Computed values

HSE gives KLa2NbO6 (space group C2/m, monoclinic) (+2% (001) biaxial strain) (remark: without LO-TO splitting) a top zone-centre optical mode of 806 cm^-1.